## gaseous RuO2F2, name: difluorodioxoruthenium
r2SCAN-D4//ωB97X-D3(BJ) results
remark: not checked against measurements
VIE: 10.66 eV
adiabatic ionisation potential (AIP): 10.48 eV
EA (vertical): 2.53 eV
adiabatic electron affinity (AEA): 3.20 eV
vertical detachment energy (VDE) of the anion: 3.28 eV

## gaseous MoO2Cl2(OH2), name: aquadichlorodioxomolybdenum
B2GP-PLYP-D3(BJ)//ωB97X-D3(BJ) results
remark: not checked against measurements; spin-contaminated
VIE: 12.07 eV

## gaseous BiI, name: bismuth monoiodide
r2SCAN-D4//ωB97X-D3(BJ) results
remark: not checked against measurements
VIE: 7.81 eV
adiabatic ionisation potential (AIP): 7.86 eV

## gaseous SO(OH), name: hydroxooxosulfur
ωB97M-V//ωB97X-D3(BJ) results
remark: not checked against measurements
VIE: 9.13 eV
adiabatic ionisation potential (AIP): 8.75 eV
EA (vertical): 0.56 eV
adiabatic electron affinity (AEA): 1.01 eV
vertical detachment energy (VDE) of the anion: 1.30 eV